Calculated properties

Task: estimate the binary-encounter-Bethe (BEB) theory on G0W0 levels//ωB97X-D3(BJ) result for gaseous InMe(dmae) (name: (2-dimethylaminoethoxo)(methyl)indium) (remark: not checked against measurements).
Answer: energy of the electron-impact ionisation cross-section maximum 76 eV